With PET-OMAD-S (machine-learned potential), we obtain for ordered In$_{0.5}$Ga$_{0.5}$As (space group P3m1, No. 156) a bulk modulus K of 58 GPa.